Compound & Symmetry & Theory & V/N [Å^3/atom] \\
\hline
CaYTe2 & P4/mmm & r2SCAN & 30 \\
Ba3Se4 & C2/m & r2SCAN+rVV10 & 35 \\